{"formula": "C14H18Br4GeN2", "sg": "C2/m", "xc": "r²SCAN+rVV10", "electron effective mass along b [m0]": 0.58, "electron mass 2° off the a-axis [m0]": 3.3, "electron mass 2° off the ab-plane normal [m0]": 5.6}
{"formula": "FrEuI3", "sg": "Cmcm", "xc": "r²SCAN+rVV10", "conduction-band effective mass along a [m0]": 0.32, "electron effective mass along b [m0]": 0.80, "effective electron mass in the c direction [m0]": 2.1}